Calculated properties

formula, space group, theory, result
ScPd2Ga, Fm-3m, r²SCAN, imaginary part of the interband dielectric function at 3 eV 8.3; imaginary part of the interband dielectric function at 5 eV 8.8
Nb2ZrB6, P6/mmm, r²SCAN, imaginary part of the interband dielectric function at 3 eV 9.9; imaginary part of the interband dielectric function at 5 eV 9.4
Zr2Si2TeS, P4mm, r²SCAN, imaginary part of the interband dielectric function at 0.5 eV 65; imaginary part of the interband dielectric function at 0.75 eV 39; imaginary part of the interband dielectric function at 1 eV 18; imaginary part of the interband dielectric function at 1.25 eV 12; imaginary part of the interband dielectric function at 1.5 eV 12; imaginary part of the interband dielectric function at 2 eV 13
Al4NbY, F-43m, r²SCAN, imaginary part of the interband dielectric function at 0.5 eV 37; imaginary part of the interband dielectric function at 0.75 eV 32; imaginary part of the interband dielectric function at 1 eV 30; imaginary part of the interband dielectric function at 1.25 eV 30; imaginary part of the interband dielectric function at 1.5 eV 29; imaginary part of the interband dielectric function at 2 eV 29
AuAgSb, F-43m, r²SCAN, imaginary part of the interband dielectric function at 0.5 eV 28; imaginary part of the interband dielectric function at 0.75 eV 19; imaginary part of the interband dielectric function at 1 eV 9.3; imaginary part of the interband dielectric function at 1.25 eV 4.7; imaginary part of the interband dielectric function at 1.5 eV 11; imaginary part of the interband dielectric function at 2 eV 6.4
In3AuSr2, Fmmm, r²SCAN, imaginary part of the interband dielectric function at 3 eV 8.9; imaginary part of the interband dielectric function at 5 eV 4.2
YCa3Se4, Cmmm, r²SCAN+rVV10, imaginary part of the interband dielectric function at 0.5 eV 0.08; imaginary part of the interband dielectric function at 0.75 eV 0.05; imaginary part of the interband dielectric function at 1 eV 1.7; imaginary part of the interband dielectric function at 1.25 eV 0.91; imaginary part of the interband dielectric function at 1.5 eV 0.58; imaginary part of the interband dielectric function at 2 eV 0.49
La5SrSe6, C2/m, r²SCAN+rVV10, imaginary part of the interband dielectric function at 0.5 eV 23; imaginary part of the interband dielectric function at 0.75 eV 5.9; imaginary part of the interband dielectric function at 1 eV 2.8; imaginary part of the interband dielectric function at 1.25 eV 1.8; imaginary part of the interband dielectric function at 1.5 eV 1.9; imaginary part of the interband dielectric function at 2 eV 2.9
YIr2In5, Immm, r²SCAN, imaginary part of the interband dielectric function at 0.5 eV 38; imaginary part of the interband dielectric function at 0.75 eV 42; imaginary part of the interband dielectric function at 1 eV 37; imaginary part of the interband dielectric function at 1.25 eV 30; imaginary part of the interband dielectric function at 1.5 eV 19; imaginary part of the interband dielectric function at 2 eV 18
ScMg2Pd2Zn, Pmc21, r²SCAN, imaginary part of the interband dielectric function at 3 eV 8.6; imaginary part of the interband dielectric function at 5 eV 5.0
Ru4IrGa5, P4/mmm, r²SCAN, imaginary part of the interband dielectric function at 3 eV 12; imaginary part of the interband dielectric function at 5 eV 6.1
TiNbAl6, P4/mmm, r²SCAN, imaginary part of the interband dielectric function at 0.5 eV 34; imaginary part of the interband dielectric function at 0.75 eV 24; imaginary part of the interband dielectric function at 1 eV 16; imaginary part of the interband dielectric function at 1.25 eV 14; imaginary part of the interband dielectric function at 1.5 eV 22; imaginary part of the interband dielectric function at 2 eV 23
GaVMn2, Fm-3m, r²SCAN, imaginary part of the interband dielectric function at 0.5 eV 15; imaginary part of the interband dielectric function at 0.75 eV 17; imaginary part of the interband dielectric function at 1 eV 17; imaginary part of the interband dielectric function at 1.25 eV 13; imaginary part of the interband dielectric function at 1.5 eV 27; imaginary part of the interband dielectric function at 2 eV 16
CaMgGe2, Pnma, r²SCAN, imaginary part of the interband dielectric function at 0.5 eV 21; imaginary part of the interband dielectric function at 0.75 eV 24; imaginary part of the interband dielectric function at 1 eV 17; imaginary part of the interband dielectric function at 1.25 eV 15; imaginary part of the interband dielectric function at 1.5 eV 15; imaginary part of the interband dielectric function at 2 eV 13
PtPd2Ti, Amm2, r²SCAN, imaginary part of the interband dielectric function at 0.5 eV 23; imaginary part of the interband dielectric function at 0.75 eV 24; imaginary part of the interband dielectric function at 1 eV 32; imaginary part of the interband dielectric function at 1.25 eV 41; imaginary part of the interband dielectric function at 1.5 eV 45; imaginary part of the interband dielectric function at 2 eV 41
Al3CrHf2, P63/mmc, r²SCAN, imaginary part of the interband dielectric function at 0.5 eV 27; imaginary part of the interband dielectric function at 0.75 eV 30; imaginary part of the interband dielectric function at 1 eV 33; imaginary part of the interband dielectric function at 1.25 eV 27; imaginary part of the interband dielectric function at 1.5 eV 28; imaginary part of the interband dielectric function at 2 eV 24
AuIr2La2, Immm, r²SCAN, imaginary part of the interband dielectric function at 3 eV 18; imaginary part of the interband dielectric function at 5 eV 8.6
Fe4HfB, P6/mmm, r²SCAN, imaginary part of the interband dielectric function at 0.5 eV 68; imaginary part of the interband dielectric function at 0.75 eV 62; imaginary part of the interband dielectric function at 1 eV 44; imaginary part of the interband dielectric function at 1.25 eV 36; imaginary part of the interband dielectric function at 1.5 eV 29; imaginary part of the interband dielectric function at 2 eV 25
RhNiHf4, I422, r²SCAN, imaginary part of the interband dielectric function at 0.5 eV 82; imaginary part of the interband dielectric function at 0.75 eV 75; imaginary part of the interband dielectric function at 1 eV 58; imaginary part of the interband dielectric function at 1.25 eV 42; imaginary part of the interband dielectric function at 1.5 eV 32; imaginary part of the interband dielectric function at 2 eV 20
Al5Ni2Hf, I4/mmm, r²SCAN, imaginary part of the interband dielectric function at 3 eV 19; imaginary part of the interband dielectric function at 5 eV 11
SnHf4C2Te, P-6m2, r²SCAN, imaginary part of the interband dielectric function at 3 eV 12; imaginary part of the interband dielectric function at 5 eV 11
CuIrRh6, C2/m, r²SCAN, imaginary part of the interband dielectric function at 0.5 eV 273; imaginary part of the interband dielectric function at 0.75 eV 195; imaginary part of the interband dielectric function at 1 eV 125; imaginary part of the interband dielectric function at 1.25 eV 81; imaginary part of the interband dielectric function at 1.5 eV 54; imaginary part of the interband dielectric function at 2 eV 31
Zn4CuHf, P4/mmm, r²SCAN, imaginary part of the interband dielectric function at 0.5 eV 59; imaginary part of the interband dielectric function at 0.75 eV 50; imaginary part of the interband dielectric function at 1 eV 32; imaginary part of the interband dielectric function at 1.25 eV 34; imaginary part of the interband dielectric function at 1.5 eV 21; imaginary part of the interband dielectric function at 2 eV 15
V2AuGa, P4/mmm, r²SCAN, imaginary part of the interband dielectric function at 0.5 eV 37; imaginary part of the interband dielectric function at 0.75 eV 24; imaginary part of the interband dielectric function at 1 eV 17; imaginary part of the interband dielectric function at 1.25 eV 20; imaginary part of the interband dielectric function at 1.5 eV 19; imaginary part of the interband dielectric function at 2 eV 18